HSE06 (relaxed in HSE06) predicts that vacant O site in amorphous In–Ga–Zn oxide (In:Ga:Zn = 4:2:3) (model 6 (168 atoms/cell), Fermi level at E_C, reservoir ½O2) (remark: a learned potential made the glass; not checked against measurements; corrected for the glass's own relaxation) has a lowest formation energy plus long-range migration barrier (charge +2) of 3.31 eV.